Compound  System  Theory  Remark  ⁷¹Ga C_Q [MHz]  Electric-field-gradient (EFG) asymmetry η
InGaZnO₄ quenched into the amorphous state at 270 K ps⁻¹  Ga atom (bonded to 5 O at 1.84 to 2.15 Å) (the higher in coupling of 2 such), defect-free, melt-quenched sample 3  r²SCAN  such values missed their lab check; a learned potential made the glass; the sign means little, as η is near 1  -9.2  0.92